DFT results

According to r2SCAN on HSE06 geometries, interstitial Ta in diamond cubic Si (Fd-3m) (charge +1, spin 1, about C3v symmetry, nucleus: Si with 4 Si at 2.34 to 2.35 Å, 4.54 Å from the atom with the most spin, mean of 6 alike) (remark: the ground state is unsure; sensitive to the k-mesh; the isotropic part lacks core polarization) has an isotropic ²⁹Si hyperfine coupling a of -5.84 MHz and an axial ²⁹Si hyperfine coupling b (A∥ = a + 2b) of -0.12 MHz.